LuIn2Ga (space group P4/mmm), +0.8% uniaxial strain along [100] | RPBE | volume 23.7 Å³ per atom
kappa-Hf9W4S, -1% biaxial strain in the (0001) plane | DFT (PBEsol) | volume 19.1 Å³ per atom